{"formula": "monoclinic ZrO2", "sg": "P2_1/c, monoclinic", "case": "iridium-on-zirconium substitution, charge +2, spin 3/2, about C1 symmetry, nucleus: Ir with 6 O at 1.87 to 2.01 Å, part of the defect and with the most spin", "xc": "PBEsol on HSE06 geometries", "remark": "transition-metal guests' couplings missed their lab check; the orbital term is left out, and may be large; the isotropic part lacks core polarization", "anisotropic ¹⁹³Ir hyperfine constant b (A∥ = a + 2b) [MHz]": 1.07}
{"formula": "one Zr atom on a free-standing 1H-MoTe2 sheet with an isolated Mo vacancy", "xc": "rev-vdW-DF2 on r²SCAN+rVV10 geometries", "remark": "not checked against measurements; a trap on the path costs more to leave; leaving the opening costs more", "cross-layer diffusion barrier starting at the landing site [eV]": 0.67}
{"formula": "single Sc atom on freestanding InSe monolayer with one Se vacancy in the top Se layer", "case": "adsorbed from below", "xc": "r²SCAN+rVV10", "remark": "this method missed its lab check", "out-of-plane position relative to the sheet centre plane [Å]": -3.60}
{"formula": "a-HfO2/1L-MoS2 heterostructure", "case": "Hf atom (bonded to 5 O at 1.95 to 2.31 Å and 1 S at 2.52 Å; 2.3 Å from the defect's centre; 2.2 Å into the amorphous HfO2 from the interface) at an O vacancy (charge 0; 1.1 Å into the amorphous HfO2 from the interface) in a stack", "xc": "HSE06 ΔSCF on HSE06+D3(BJ) geometries", "remark": "atoms' shifts narrowly missed their lab check; one small model of the interface; includes a wider rearrangement of the stack; atoms move off their sites; the frozen core made Hf's shifts 21% too large in test molecules", "Hf 4f binding energy shift relative to the average inside the defect-free amorphous HfO2 [eV]": -0.83}
{"formula": "beta-Ga2O3", "sg": "C2/m, monoclinic", "case": "complex of a calcium-on-gallium substitution and a beryllium-on-gallium substitution, ground-state configuration in each charge state", "xc": "DFT-HSE06", "remark": "the pair may not be bound; not checked against measurements", "charge-state -2 relaxation volume, Fermi level pinned to the valence band edge [Å^3]": 6.0, "relaxation volume for q = -2, EF at the CBM [Å^3]": -8.8, "strain derivative of the defect formation energy, dE_f/dε, for biaxial tension in the (001) plane, q = -2, EF at the VBM [meV/%]": -122, "rate of change of formation energy with axial tensile strain, stress applied along [100] only, charge -2, electron chemical potential at the valence band maximum [meV/%]": -40}
{"formula": "magnesium on hafnium's site in a stack of monoclinic HfO2(010) sandwiched between Mo(110) electrodes", "case": "distance to the outermost electrode plane 2.8 Å, interface 1, neighbours: 1 Mo, 5 O, sheet density 9.4×10¹³ cm⁻²", "xc": "DFT-HSE06", "remark": "one site in one model; includes another atom's leaving its site; a hybrid's energy for a metal is a doubtful reference; not checked against measurements", "formation energy at the electrode Fermi level, referenced to hcp Mg and hcp Hf [eV]": 1.17}
{"formula": "zinc-blende InP", "sg": "F-43m", "case": "C on In's site, charge -1, C relaxed off the site, no free-carrier scattering, 1e20 defects/cm³", "xc": "HSE06 (partly with r²SCAN force constants) + T-matrix and Boltzmann transport", "remark": "the same calculation in r2SCAN missed its lab check on dopants that give free carriers; rough, as its electronic state depends on the k-points", "κL (300 K, defect mass perturbation only) [W/m·K]": 36.9}
{"formula": "clean C54-TiSi2(001) slab", "case": "C atom (bonded to H, 2 C and Hf, and to Ti of the surface) of intact adsorbed HfCp(NMe2)3, θ = 0.64 nm⁻²", "xc": "r²SCAN+rVV10", "remark": "the thin slab distorts; the surface is metastable, as it has a lower form; partly dissociated, with a bond stretched by over 18%; at best metastable, as a reacted form is lower", "C-H bond distance [Å]": 1.25, "min. C-C bond distance [Å]": 1.44, "longest C-C bond distance [Å]": 1.45, "C-Hf bond distance [Å]": 2.40, "length of the C-Ti bond to the substrate [Å]": 2.46, "height above the topmost non-hydrogen atom of the adsorbate-free surface [Å]": 2.5}
{"formula": "reaction intermediate of VOCl3 + Al(C2H5)3 → VO(C2H5)Cl2 + Al(C2H5)2Cl (ligand exchange, gas phase)", "case": "singlet, V–Cl not yet broken, V–C already formed, no other reacting bond present", "xc": "r²SCAN-D4//ωB97X-D3(BJ)", "remark": "not checked against measurements", "H_rel (298 K, separated reactants as zero) [kJ/mol]": -49.3}
{"formula": "the aqueous equilibrium [Pd(C2H3N3)(H2O)3]²⁺ + C2H3N3 ⇌ [Pd(C2H3N3)2(H2O)2]²⁺ + H2O", "case": "ligand, in any protonation state: 1,2,4-triazole", "xc": "ωB97M-V/C-PCM//B3LYP-D4 with no outer waters", "remark": "the same calculation in ωB97M-V/SMD missed its lab check", "log K for binding at 25 °C": 10.4}
{"formula": "dehydrated a-SiO2 (strained, exposed Si sites, 1.4 free OH nm⁻²)", "case": "surface Si atom (bonded to 4 O, and to N of the adsorbate; 1.4 Å below the adsorbate-free surface's top heavy atom) beside intact adsorbed ZrCp(NMe2)3, θ = 0.69 nm⁻²", "xc": "PBEsol ΔSCF on r²SCAN+rVV10 geometries", "remark": "its lab check passed, but had no case like this; one small patch, and a learned potential made the glass; the surface is metastable, as it has a lower form; partly dissociated, with a bond stretched by over 18%; at best metastable, as a reacted form is lower", "binding energy Eb of the silicon 2p3/2 level with respect to the vacuum level of the surface without adsorbates (calibrated to one measured line) [eV]": 108.69, "Si 2p3/2 CLS relative to the substrate component [eV]": 0.12}
{"formula": "amorphous 4:2:3 indium-gallium-zinc oxide", "case": "O atom (neighbours Ga at 1.91 Å (which has 5 O), Ga at 2.13 Å (5 O), Ga at 2.23 Å (5 O), In at 2.25 Å (5 O)), quenched structure 6, no defects, broadening of 1 eV, energy axis shifted so the ZnO peak matches experiment", "xc": "LAK with a full core hole on r²SCAN geometries", "remark": "not checked against measurements; a learned potential made the glass", "cross section at the 1st of 3 maxima in the O K-edge NEXAFS spectrum [Mb]": 1.25, "O K-edge absorption cross section at the 2nd of 3 peaks [Mb]": 0.57, "O K-edge XANES peak cross-section (peak 3 of 3) [Mb]": 0.70}
{"formula": "the reaction [CH3][N]1[Si]2[N]([CH3])[C]12[CH3]* → cyclo[C(CH3)(NCH3)N(CH3)Si]* on Ni/Si-terminated NiSi(010) (axes b < a < c)", "xc": "harmonic transition-state theory on rev-vdW-DF2", "remark": "this method missed its lab check on barriers; a bond is so stretched that an adsorbate may be little more than its pieces; further bonds break past the saddle", "log10 of the reverse rate constant in s⁻¹ at 300 °C": 13.1}
{"formula": "F-43m phase of GaP with Si-for-P substitution at 6.25% of the P positions (doping level 1.5×10²¹ cm⁻³)", "case": "periodic charge-neutral doping, pristine r2SCAN lattice constants", "xc": "DFT-r2SCAN", "remark": "not checked against measurements", "mean Δa/a0 (free cell) [%]": 0.172, "linear lattice strain per unit dopant concentration [Å^3]": 1.11, "calculated strain-only band gap change ΔEg on doping [eV]": 0.009}
{"formula": "bare GaAs(110) surface", "case": "F atom (bonded to B; F-B 1.34 Å) of intact adsorbed BF3, θ = 0.74 nm⁻²", "xc": "HSE06 ΔSCF on r²SCAN+rVV10 geometries", "remark": "not checked against measurements", "F 1s XPS chemical shift referenced to the F atom bonded to B in the free BF3 molecule [eV]": -3.91}
{"formula": "ordered Hf0.5Zr0.5O2", "sg": "Pc, monoclinic", "case": "complex of a tungsten-on-hafnium substitution and a lanthanum-on-zirconium substitution, polar orthorhombic phase, Hf and Zr in alternate (001) planes, charge -1, spin 1, about C1 symmetry, nucleus: Hf with 7 O at 2.05 to 2.24 Å, 3.5 Å from the atom with the most spin", "xc": "DD-PBE0 on HSE06 geometries", "remark": "hardly checked against measurements for such a metal; the isotropic part lacks core polarization", "¹⁷⁷Hf isotropic hyperfine parameter a_iso [MHz]": 5.77, "dipolar ¹⁷⁷Hf hyperfine coupling constant T (A∥ = a_iso + 2T) [MHz]": 0.32}